Simulation summary

AgIn5Te8 (space group C2) by r2SCAN+rVV10 => volume 35 Å³ per atom
Hf2Ir6H (space group Fm-3m) by r2SCAN => volume 14 Å³ per atom
TiMo2 (space group I4/mmm, #139) by r2SCAN => volume 16 Å³ per atom
Li3ScO3 (space group P-31m, #162) by r2SCAN => volume 10 Å³ per atom